Within GGA-PBEsol, Sr<sub>4</sub>Zn<sub>3</sub>HgAs<sub>4</sub> (space group P1) is found to have a B<sub>0</sub> of 49 GPa.
Within evGW0@r2SCAN, OCl<sub>2</sub> (space group I4<sub>1</sub>/amd) is found to have a calculated band gap of 4.38 eV.
Within HSE06, IrRh<sub>2</sub>Zn (space group Cmmm) is found to have a calculated band gap of 0.00 eV.
Within PET-MAD-S 1.6 (machine-learned potential), LaLuS2F2 (space group C2/m) is found to have a Hill-averaged shear modulus G<sub>H</sub> of 36.80 GPa, a Hill-averaged Young's modulus of 97.65 GPa, a Γ-point frequency of the computational cell's topmost phonon branch of 386.8 cm^-1, a Poisson's ratio (Voigt–Reuss–Hill average) of 0.327, a longitudinal sound velocity v<sub>l</sub> (polycrystalline) of 4.699 km s⁻¹ and a v<sub>t</sub> (polycrystal) of 2.383 km s⁻¹.
Ta2MoCB2 (space group Pm) was studied in MACE-MPA-0 (machine-learned potential), where its formation enthalpy equals -0.26 eV atom⁻¹.
Within HSE06, gadolinium orthogallate (space group R-3c) is found to have a formation enthalpy of -2.73 eV atom⁻¹.
Within HISS, SnCSi6 (space group Cm) is found to have an electronic density of states near the Fermi level (within about 0.4 eV) of 0.054 states/eV per atom.
Within HSE12s, Ti<sub>2</sub>TaSi<sub>3</sub> (space group Pmmm) is found to have an electronic density of states near the Fermi level (within about 0.2 eV) of 0.461 states/eV per atom.
Within TASK, Sr<sub>2</sub>HfSe<sub>4</sub> (space group Pbam) is found to have a calculated minimum direct energy gap of 2.158 eV.
Ba<sub>2</sub>Au<sub>4</sub>ZnGaIn<sub>2</sub> (space group C222) was studied in r²SCAN, where its mean atomic volume equals 24.7 Å^3/atom.
Within HSE06, Cu2GeS3 (space group Imm2) (-0.75% uniaxial strain along [010]) is found to have a mean atomic volume of 18.6 Å^3/atom.
Within r²SCAN, AgTlGeF<sub>6</sub> (space group P312) (-4.5% biaxial (0001) strain at constant perpendicular cell length) is found to have a frequency of the lowest Γ-point optical mode (negative values denote imaginary frequencies) of -75.40 cm^-1, an ε<sub>∞</sub> (isotropic average) of 2.497, a n<sub>∞</sub> (orientational average) of 1.580 and a Δn (n<sub>e</sub> − n<sub>o</sub>) of -0.010.
Within rVV10, BaBi2Te4 (space group R-3m) is found to have an elastic stiffness constant C<sub>13</sub> of 25.42 GPa, an elastic stiffness constant C<sub>33</sub> of 45.45 GPa, an elastic stiffness constant C<sub>44</sub> of 27.08 GPa and a Poisson's ratio (Voigt–Reuss–Hill average) of 0.272.
HgZn<sub>3</sub>Se<sub>2</sub>Te<sub>2</sub> (space group R3m) was studied in PET-OMat-S (machine-learned potential), where its mean atomic volume equals 28.3 Å^3/atom.
Within MACE-MPA-0 (machine-learned potential), HgPb<sub>3</sub>Se<sub>3</sub>Te (space group R3m) is found to have a formation enthalpy of -0.35 eV atom⁻¹.
Within HISS, In<sub>2</sub>Al<sub>2</sub>PBi<sub>3</sub> (space group R3m) is found to have a calculated band gap of 0.00 eV.
Cs4AuBr3 (space group Cmmm) was studied in r2SCAN+D4, where its ε<sub>∞</sub> (isotropic average) equals 2.715 and its n<sub>∞</sub> (orientational average) equals 1.648.
Cd<sub>5</sub>SSe<sub>2</sub>Te<sub>2</sub> (space group R3m) was studied in PET-OMAD-S+D3(BJ) (machine-learned potential), where its formation enthalpy equals -0.41 eV atom⁻¹.
Hg2Cd2SeTe3 (space group Amm2) was studied in PET-OMat-S (machine-learned potential), where its formation enthalpy equals -0.32 eV atom⁻¹.
ZnZr2Ti (space group P4/mmm) was studied in HSE06, where its calculated band gap equals 0.00 eV.
Cs<sub>2</sub>ScO<sub>6</sub>Cl (space group Fm-3m) was studied in LDA, where its formation enthalpy equals -1.02 eV atom⁻¹.
MgHg<sub>2</sub>Zn<sub>2</sub>Te<sub>5</sub> (space group R3m) was studied in GGA-PBEsol, where its frequency of the lowest Γ-point optical mode (negative values denote imaginary frequencies) equals 17.34 cm^-1 and its lattice thermal conductivity perpendicular to the c axis at 300 K equals 2.215 W/m·K.
Pt5Ga (space group P-62m) was studied in r²SCAN, where its mean atomic volume equals 15.2 Å^3/atom.
AgCuCdSiTe<sub>4</sub> (space group I-4) (+2% biaxial (110) strain at constant perpendicular cell length) was studied in GGA-PBEsol, where its frequency of the lowest Γ-point optical mode (negative values denote imaginary frequencies) equals 36.75 cm^-1.